Q: What does rev-vdW-DF2 give for N₂* on Mo(321)?
A: The closest N(ads)–Mo(surf) contact is 2.11 angstrom and the intra-adsorbate N–N bond length is 1.39 angstrom.

Task: estimate the RPBE result for NH3 adsorbed on bare β-Mo2N(001) (coverage 0.69 per nm², intact) (remark: the surface is metastable, as it has a lower form).
Answer: shortest bond length between an N atom of the adsorbate and an Mo atom of the surface 2.33 angstrom